According to r2SCAN on r2SCAN+rVV10 geometries, S-substituted 2H-MoSe$_{2}$ (P63/mmc, 6.25% of the Se sublattice, 2.0×10²¹ dopants/cm³) (bulk layered crystal, periodic array of neutral dopants, at the undoped r2SCAN+rVV10 lattice, no spin-orbit coupling) (remark: not checked against measurements) has a number of delocalized host-band carriers per dopant atom of 0.00.
At the r2SCAN meta-GGA level, InP (F-43m) with N on 3.12% of the P sites (6.1×10²⁰ cm⁻³) (periodic array of neutral dopants, at the undoped r2SCAN+rVV10 lattice, no spin-orbit coupling) (remark: not checked against measurements) shows a number of delocalized host-band carriers per dopant atom of 0.00.
According to HSE06 on r2SCAN geometries, Si (Fd-3m) doped with 0.781 at.% substitutional Pb (3.9×10²⁰ cm⁻³) (periodic array of neutral dopants, at the undoped r2SCAN lattice, no spin-orbit coupling) (remark: not checked against measurements) has a number of delocalized host-band carriers per dopant atom of 0.00, a theoretical intrinsic band gap of the host material of 1.143 eV and a theoretical bandgap from the top of the filled bands to the bottom of the empty bands in the doped cell, on the sampled k-mesh of 1.097 eV.
At the r2SCAN meta-GGA level, heavily doped InGaZnO$_{4}$ (R3m) in which 1.4×10²¹ sulfur atoms per cm³ replace 2.78% of the oxygen atoms (crystal with Ga and Zn in separate layers, periodic array of neutral dopants, site beside 1 Ga and 3 Zn, at the undoped r2SCAN lattice, site symmetry m, no spin-orbit coupling) (remark: not checked against measurements; another form is close in energy, and other methods may prefer it) shows a number of delocalized host-band carriers per dopant atom of 0.00.
According to TASK on r2SCAN geometries, InAlP$_{2}$ (P-4m2) at a substitutional Ge doping level of 1.4×10²¹/cm³ (12.5% of In positions) (ordered alloy, periodic array of neutral dopants, at the undoped r2SCAN lattice, no spin-orbit coupling) (remark: not checked against measurements; one dopant per cell can't show mixed charge states) has a number of delocalized host-band carriers per dopant atom of 0.00.
According to TASK on r2SCAN geometries, InAs (F-43m) with N replacing 1.56% of the As atoms (2.8×10²⁰ cm⁻³) (periodic array of neutral dopants, at the undoped r2SCAN+rVV10 lattice, no spin-orbit coupling) (remark: not checked against measurements) has a number of delocalized host-band carriers per dopant atom of 0.00.
According to r2SCAN meta-GGA, Ce-substituted cubic SrTiO$_{3}$ (Pm-3m) ([Ce] = 2.1×10²¹ cm⁻³, 12.5% of Ti sites) (periodic array of neutral dopants, at the undoped r2SCAN lattice, no spin-orbit coupling) (remark: not checked against measurements; forms that distort the whole host were lower) has a number of delocalized host-band carriers per dopant atom of 0.00.
According to HSE06 on r2SCAN geometries, InGaZnO4 (R3m) with Sr on 11.1% of the Zn sites (1.4×10²¹ cm⁻³) (crystal with Ga and Zn in separate layers, periodic array of neutral dopants, at the undoped r2SCAN lattice, no spin-orbit coupling) (remark: not checked against measurements) has a number of delocalized host-band carriers per dopant atom of 0.00, a theoretical intrinsic band gap of the host material of 2.995 eV and a theoretical bandgap from the top of the filled bands to the bottom of the empty bands in the doped cell, on the sampled k-mesh of 3.138 eV.